Within r2SCANh, RbAs₃O₄Cl₂ (#1) is found to have a formation energy of -1.38 eV atom⁻¹.

Within DFT (PBE), Cs3Tl2In (I4/mmm) is found to have a formation energy of -0.13 eV atom⁻¹.

Within r2SCAN meta-GGA, the Ti-Tc-Al compound Ti₂TcAl (#123) is found to have a cell volume per atom of 15.4 Å³ per atom.

Within r2SCAN+D4, CHN₂Se₂ (#11) is found to have a formation energy of 0.34 eV atom⁻¹.

Within r2SCAN meta-GGA, ZrIn4 (Cmmm) is found to have a cell volume per atom of 23.3 Å³ per atom.

Within r2SCAN+rVV10, the sodium copper antimonide NaCu₄Sb₂ (#166) is found to have a formation energy of -0.11 eV atom⁻¹.

Within r2SCAN meta-GGA, the cerium aluminum germanide Ce₂AlGe₂ (#127) is found to have a D_calc of 6.45 g cm⁻³, a signed distance to the hull of all other phases (positive above) of 49 meV/atom, an energy of cohesion of 4.59 eV atom⁻¹ and a total DOS at the Fermi energy of 0.46 per eV per atom.

CoV₂O₅F₂ (#12) was studied in r2SCAN+U, where its D_calc equals 4.04 g cm⁻³.

CsSiI₃ (#160) was studied in HSE06 hybrid DFT, where its calculated Eg^dir equals 0.67 eV.

CsGeBr₃ (#31) was studied in r2SCAN+rVV10, where its formation energy equals -1.21 eV atom⁻¹.

Within DFT (PBEsol), the strontium silver hydride Sr₃Ag₂H₉ (#164) is found to have a calculated band gap of 0.00 eV.

Within r2SCAN meta-GGA, the lithium scandium chloride Li₃ScCl₆ (#12) is found to have a calculated band gap of 4.24 eV.

Within PBEsol+DMFT at 600 K with J = 1 eV and a fixed double counting, the Ta-Mn compound TaMn (#221) (j: 1.0, double counting: fixed, kelvin: 600) is found to have a magnetic-ion character at the poorer band edge in DMFT, set to 0 if gapless or if a wide band determines the gap of 0.0 %.

Mg(OH)₂·H₂O (#9) was studied in r2SCAN meta-GGA, where its D_calc equals 2.30 g cm⁻³, its signed distance to the hull of all other phases (positive above) equals 31 meV/atom and its energy of cohesion equals 3.98 eV atom⁻¹.

Mg₂OF₂ (#164) was studied in r2SCAN+rVV10, where its magnetic moment per atom equals 0.00 μ_B/atom.

Within r2SCAN meta-GGA, Mg2MnN2 (I4/mmm) is found to have a D_calc of 3.69 g cm⁻³, a signed distance to the hull of all other phases (positive above) of 153 meV/atom, an energy of cohesion of 3.90 eV atom⁻¹ and a total DOS at the Fermi energy of 0.28 per eV per atom.